DFT results

magnesium-doped InAlP₂ (P-4m2) containing 6.8×10²⁰ cm⁻³ of substitutional Mg_In (6.25% of that sublattice), periodically doped ordered alloy, neutral impurities, r2SCAN cell parameters from before doping, excluding SOC by TASK on r2SCAN geometries (remark: not checked against measurements) -> ΔE_VBM (doped minus undoped, host cores aligned) 0.040 eV, valence-band-edge spectral weight after doping 98 %, VBM weight on Mg 0.3 %, ΔE_CBM (doped minus undoped, host cores aligned) 0.060 eV, unfolded spectral weight of the conduction band minimum 99 %, fraction of the conduction band edge state on magnesium 0.3 %